formula; symmetry; case; method; mean nearest-neighbour (NN) distance of calcium for a coordination number of 8 [Å]
Ba2Ca2Mg3Cd; Fmmm; 1 + 1 superlattice; r2SCAN meta-GGA; 3.582